DFT results

crystal  case  functional  remark  ¹⁷O quadrupolar coupling constant C_Q [MHz]
a-InGaZnO4 cooled at a rate of 3 × 10¹² K/s  O atom (bonded to 1 In, 2 Ga and 1 Zn; 2.84 Å from the defect) at an O vacancy holding two H (charge +2; as one H on metal and a hydroxyl; the missing O was bonded to 2 In, 1 Ga and 1 Zn; nearest metals Ga at 1.9 Å, Zn at 2.1 Å, In at 2.3 Å, In at 2.5 Å and Zn at 3.3 Å)  LAK on r2SCAN geometries  such values missed their lab check; a learned potential made the glass  -2.17